Simulation summary

Task: estimate the r2SCAN+rVV10 result for amorphous Ta72Zr28 oxide (remark: a learned potential made the glass; this method failed its lab check; its conductivities tend to be low).
Answer: Allen-Feldman thermal conductivity at 300 K 0.754 W/m·K and thermal diffusivity at 300 K 0.329 mm²/s

Q: What does r2SCAN+rVV10 give for amorphous Si87Al13 oxynitride with 6% N (remark: a learned potential made the glass; this method failed its lab check; its conductivities tend to be low)?
A: The Allen-Feldman thermal conductivity at 300 K is 0.955 W/m·K and the thermal diffusivity at 300 K is 0.538 mm²/s.

Task: estimate the r2SCAN+rVV10 result for amorphous SiO2–CaO (63 mol% SiO2, 37 mol% CaO) (remark: a learned potential made the glass; this method failed its lab check; its conductivities tend to be low).
Answer: Allen-Feldman thermal conductivity at 300 K 0.824 W/m·K and thermal diffusivity at 300 K 0.417 mm²/s

Q: What does r2SCAN+rVV10 give for amorphous SnO2–Ga2O3 (86.4 mol% SnO2, 13.6 mol% Ga2O3) (remark: a learned potential made the glass; this method failed its lab check; its conductivities tend to be low)?
A: The Allen-Feldman thermal conductivity at 300 K is 0.837 W/m·K and the thermal diffusivity at 300 K is 0.337 mm²/s.

Q: What does r2SCAN+rVV10 give for amorphous ZnO–GeO2–Ga2O3 (68.4 mol% ZnO, 26.3 mol% GeO2, 5.3 mol% Ga2O3) (remark: a learned potential made the glass; this method failed its lab check; its conductivities tend to be low)?
A: The Allen-Feldman thermal conductivity at 300 K is 0.715 W/m·K and the thermal diffusivity at 300 K is 0.280 mm²/s.

Task: estimate the r2SCAN+rVV10 result for amorphous Ge23As42Te35 (at.%) (remark: a learned potential made the glass; this method failed its lab check; its conductivities tend to be low).
Answer: Allen-Feldman thermal conductivity at 300 K 0.146 W/m·K and thermal diffusivity at 300 K 0.110 mm²/s

Q: What does r2SCAN+rVV10 give for amorphous Si46Se54 (remark: a learned potential made the glass; this method failed its lab check; its conductivities tend to be low)?
A: The Allen-Feldman thermal conductivity at 300 K is 0.192 W/m·K and the thermal diffusivity at 300 K is 0.152 mm²/s.

Task: estimate the r2SCAN+rVV10 result for amorphous Si66La34 oxynitride with 15% N (remark: a learned potential made the glass; this method failed its lab check; its conductivities tend to be low).
Answer: Allen-Feldman thermal conductivity at 300 K 0.686 W/m·K and thermal diffusivity at 300 K 0.347 mm²/s

Q: What does r2SCAN+rVV10 give for amorphous Si95C5 (mass density 2.349 g cm⁻³) (remark: a learned potential made the glass; this method failed its lab check; its conductivities tend to be low)?
A: The Allen-Feldman thermal conductivity at 300 K is 0.778 W/m·K and the thermal diffusivity at 300 K is 0.457 mm²/s.

Q: What does r2SCAN+rVV10 give for amorphous SnO2–Al2O3–In2O3 (85.7 mol% SnO2, 9.7 mol% Al2O3, 4.6 mol% In2O3) (remark: a learned potential made the glass; this method failed its lab check; its conductivities tend to be low)?
A: The Allen-Feldman thermal conductivity at 300 K is 0.797 W/m·K and the thermal diffusivity at 300 K is 0.326 mm²/s.

Task: estimate the r2SCAN+rVV10 result for amorphous In12Ge31Si13Se44 (at.%) (remark: a learned potential made the glass; this method failed its lab check; its conductivities tend to be low).
Answer: Allen-Feldman thermal conductivity at 300 K 0.206 W/m·K and thermal diffusivity at 300 K 0.140 mm²/s

Task: estimate the r2SCAN+rVV10 result for amorphous B76N24 (at.%, mass density 2.393 g cm⁻³) (remark: a learned potential made the glass; this method failed its lab check; its conductivities tend to be low).
Answer: Allen-Feldman thermal conductivity at 300 K 1.71 W/m·K and thermal diffusivity at 300 K 0.702 mm²/s

Q: What does r2SCAN+rVV10 give for amorphous Ge23Sb11Se42S24 (at.%) (remark: a learned potential made the glass; this method failed its lab check; its conductivities tend to be low)?
A: The Allen-Feldman thermal conductivity at 300 K is 0.150 W/m·K and the thermal diffusivity at 300 K is 0.115 mm²/s.

Q: What does r2SCAN+rVV10 give for amorphous Ge34Te45Se21 (at.%) (remark: a learned potential made the glass; this method failed its lab check; its conductivities tend to be low)?
A: The Allen-Feldman thermal conductivity at 300 K is 0.141 W/m·K and the thermal diffusivity at 300 K is 0.113 mm²/s.

Q: What does r2SCAN+rVV10 give for amorphous As26Se43S31 (remark: a learned potential made the glass; this method failed its lab check; its conductivities tend to be low)?
A: The Allen-Feldman thermal conductivity at 300 K is 0.139 W/m·K and the thermal diffusivity at 300 K is 0.102 mm²/s.

Task: estimate the r2SCAN+rVV10 result for amorphous C79H21 (mass density 2.171 g cm⁻³) (remark: a learned potential made the glass; this method failed its lab check; its conductivities tend to be low).
Answer: Allen-Feldman thermal conductivity at 300 K 1.45 W/m·K and thermal diffusivity at 300 K 0.808 mm²/s